{"compound": "tetragonal V₃Mn₂Pd", "space_group": "P4/mmm", "method": "DFT (LDA)", "theoretical band gap [eV]": 0.0}
{"compound": "CaMg2Bi2", "space_group": "P-3m1", "system": "at 0.5 GPa", "method": "PBEsol+D3", "theoretical band gap [eV]": 0.5}
{"compound": "orthorhombic BaSrO₂", "space_group": "Pbcm", "system": "2 + 2 superlattice", "method": "DFT-HSE06", "theoretical band gap [eV]": 4.0}
{"compound": "Ge2N2O", "space_group": "Cmc21", "system": "+2% uniaxial strain along [010]", "method": "BEEF-vdW", "theoretical band gap [eV]": 2.5}
{"compound": "rhombohedral ScAgTe₂", "space_group": "R3m", "method": "BEEF-vdW", "theoretical band gap [eV]": 0.4}
{"compound": "monoclinic yttrium sulfide", "space_group": "C2/m", "system": "on the lattice of Sc2S3", "measured": "unstrained Y2S3 (monoclinic, P21/m): band gap 2.58 eV", "method": "M08-HX", "theoretical band gap [eV]": 4.0}
{"compound": "rhombohedral Cs₂KInCl₆", "space_group": "R3̄", "method": "DFT-r2SCAN", "theoretical band gap [eV]": 4.3}
{"compound": "rhombohedral AgNaSn₂I₆", "space_group": "R3", "method": "DFT-PBEsol", "theoretical band gap [eV]": 1.4}
{"compound": "trigonal Ge₆SiC", "space_group": "P3m1", "system": "+0.75% biaxial strain in the (0001) plane", "method": "DFT-HSE06", "theoretical band gap [eV]": 0.0}
{"compound": "tetragonal MgAu₂Al", "space_group": "P4/mmm", "method": "DFT-HSE06", "theoretical band gap [eV]": 0.0}
{"compound": "orthorhombic MgScMoO₄", "space_group": "Imma", "method": "DFT-HSE06", "theoretical band gap [eV]": 0.0}
{"compound": "tetragonal TaZr₃CN₃", "space_group": "P4mm", "method": "DFT-r2SCAN", "theoretical band gap [eV]": 0.0}